crystal, symmetry, system, method, remark, result
LaPt2Si2 (lanthanum platinum silicide), "P4/nmm, no. 129", r²SCAN geometry, LAK, -, ballistic conductance per area (across the (001) plane) 0.292 ×10¹⁵ S/m²; ballistic conductance per area (across the (100) plane) 0.686 ×10¹⁵ S/m²; ballistic conductance per area (across the (110) plane) 0.672 ×10¹⁵ S/m²; ballistic conductance per area (across the (101) plane) 0.641 ×10¹⁵ S/m²; ballistic conductance per area (across the (111) plane) 0.647 ×10¹⁵ S/m²
H_i point defect near the interface of a-Al2O3 on a-InGa3Zn2O8, -, "3.0 Å from interface 2 in a-InGa3Zn2O8, bonded to 1 O for q = +1 and to 1 Ga + 1 In for q = -1", DFT-HSE06, one site in one model; one charge is only metastable; the glass itself may hold the carrier; not converged with the cell's size; its depth differs with its charge; this method missed its lab check, transition level above valence band of amorphous InGa3Zn2O8 (+1/-1) 3.82 eV; transition level below conduction band of amorphous InGa3Zn2O8 (+1/-1) -0.96 eV; transition level above valence band of amorphous Al2O3 (+1/-1) 3.43 eV; transition level below conduction band of amorphous Al2O3 (+1/-1) 2.01 eV